First-principles data

- cubic scandium zirconium oxide Sc<sub>3</sub>ZrO [Pm-3m], neutral Sc vacancy defect, 40-atom supercell, elemental reference states: r²SCAN+SOC energy of formation 2.66 eV
- rhombohedral intermetallic MgScPd<sub>4</sub>Ga<sub>2</sub> [R-3m], neutral Sc on the Pd site (next to 4 Ga, 3 Mg and 1 Sc), 32-atom supercell, elemental reference states: r2SCAN (remark: doubtful) energy of formation 0.96 eV
- monoclinic intermetallic PdAu<sub>2</sub>Sn<sub>2</sub> [C2/c], neutral Pd self-interstitial, 30-atom supercell, elemental reference states: PBEsol energy of formation 0.35 eV
- Hf4MoC5 [R-3m], neutral C interstitial, 30-atom cell, from the pure elements: vdW-DF (remark: doubtful: it includes the strain energy of another functional's geometry) energy of formation 4.89 eV
- Sc2IrAl [Fm-3m], neutral Al vacancy, 32-atom cell, from the pure elements: PBEsol energy of formation 0.69 eV
- monoclinic calcium tungstate [C2/c], neutral O vacancy defect, 24-atom supercell, elemental reference states: PBEsol energy of formation 5.54 eV
- hexagonal intermetallic Ca<sub>2</sub>MgZn<sub>3</sub> [P6<sub>3</sub>/mmc], neutral Zn on the Ca site, 36-atom supercell, elemental reference states: r²SCAN+D3(BJ)-ATM energy of formation 0.83 eV
- Ti<sub>2</sub>CF<sub>2</sub>, neutral C vacancy defect in a sheet, 45-atom supercell, elemental reference states: PBEsol energy of formation 3.02 eV